Task: estimate the r²SCAN+U result for Al1 Cr2 O6 V1 (space group R3, #146) (600 K).
Answer: single-grain lattice thermal conductivity κl (a axis, 100 nm grain) 7.6 W/(m·K), lattice thermal conductivity κL of an individual 100 nm crystallite along the b axis 7.6 W/(m·K) and c-axis lattice thermal conductivity of a single 100 nm grain 8.1 W/(m·K)

Task: estimate the r2SCAN meta-GGA result for Mg1 O3 Zr1 (space group R-3, #148) (600 K).
Answer: single-grain lattice thermal conductivity κl (a axis, 100 nm grain) 3.3 W/(m·K), lattice thermal conductivity κL of an individual 100 nm crystallite along the b axis 3.3 W/(m·K) and c-axis lattice thermal conductivity of a single 100 nm grain 3.1 W/(m·K)

Task: estimate the r2SCAN meta-GGA result for As1 Zn1 (space group Pbca, #61) (300 K).
Answer: single-grain lattice thermal conductivity κl (a axis, 100 nm grain) 1.8 W/(m·K), lattice thermal conductivity κL of an individual 100 nm crystallite along the b axis 1.9 W/(m·K) and c-axis lattice thermal conductivity of a single 100 nm grain 1.9 W/(m·K)

Task: estimate the r2SCAN meta-GGA result for orthorhombic LaS2 (300 K).
Answer: single-grain lattice thermal conductivity κl (a axis, 100 nm grain) 2.2 W/(m·K), lattice thermal conductivity κL of an individual 100 nm crystallite along the b axis 1.6 W/(m·K) and c-axis lattice thermal conductivity of a single 100 nm grain 2.4 W/(m·K)

Q: What does r2SCAN meta-GGA give for LiInMo2O8 (space group C2/c) (at 600 K)?
A: The single-grain lattice thermal conductivity κl (a axis, 100 nm grain) is 1.9 W/(m·K), the lattice thermal conductivity κL of an individual 100 nm crystallite along the b axis is 1.8 W/(m·K) and the c-axis lattice thermal conductivity of a single 100 nm grain is 2.4 W/(m·K).

Task: estimate the r2SCAN meta-GGA result for Ba2 Hf3 O8 (space group C2/m, #12) (300 K).
Answer: single-grain lattice thermal conductivity κl (a axis, 100 nm grain) 2.5 W/(m·K), lattice thermal conductivity κL of an individual 100 nm crystallite along the b axis 3.6 W/(m·K) and c-axis lattice thermal conductivity of a single 100 nm grain 4.2 W/(m·K)

Q: What does r²SCAN+rVV10 give for CaSnI4 (space group C2/m) (at 300 K)?
A: The single-grain lattice thermal conductivity κl (a axis, 100 nm grain) is 0.45 W/(m·K), the lattice thermal conductivity κL of an individual 100 nm crystallite along the b axis is 1.3 W/(m·K) and the c-axis lattice thermal conductivity of a single 100 nm grain is 0.93 W/(m·K).

Task: estimate the r2SCAN meta-GGA result for Ca1 O6 Rh1 Sr2 (space group P2_1/c, #14) (600 K).
Answer: single-grain lattice thermal conductivity κl (a axis, 100 nm grain) 1.3 W/(m·K), lattice thermal conductivity κL of an individual 100 nm crystallite along the b axis 1.2 W/(m·K) and c-axis lattice thermal conductivity of a single 100 nm grain 1.4 W/(m·K)

Task: estimate the r²SCAN+U result for brownmillerite-type Sr2Fe2O5 (space group Ima2, #46) (300 K).
Answer: single-grain lattice thermal conductivity κl (a axis, 100 nm grain) 1.6 W/(m·K), lattice thermal conductivity κL of an individual 100 nm crystallite along the b axis 1.7 W/(m·K) and c-axis lattice thermal conductivity of a single 100 nm grain 1.9 W/(m·K)

Task: estimate the r2SCAN meta-GGA result for Al1 In2 N3 (space group Cmc2_1, #36) (600 K).
Answer: single-grain lattice thermal conductivity κl (a axis, 100 nm grain) 6.7 W/(m·K), lattice thermal conductivity κL of an individual 100 nm crystallite along the b axis 8.3 W/(m·K) and c-axis lattice thermal conductivity of a single 100 nm grain 10 W/(m·K)

Task: estimate the r2SCAN meta-GGA result for Al1 Bi1 O6 Sr3 (space group P2_1/c, #14) (300 K).
Answer: single-grain lattice thermal conductivity κl (a axis, 100 nm grain) 3.0 W/(m·K), lattice thermal conductivity κL of an individual 100 nm crystallite along the b axis 1.4 W/(m·K) and c-axis lattice thermal conductivity of a single 100 nm grain 3.0 W/(m·K)

Task: estimate the r²SCAN+rVV10 result for K1 Te2 Y1 (space group R-3m, #166) (300 K).
Answer: single-grain lattice thermal conductivity κl (a axis, 100 nm grain) 3.4 W/(m·K), lattice thermal conductivity κL of an individual 100 nm crystallite along the b axis 3.4 W/(m·K) and c-axis lattice thermal conductivity of a single 100 nm grain 1.9 W/(m·K)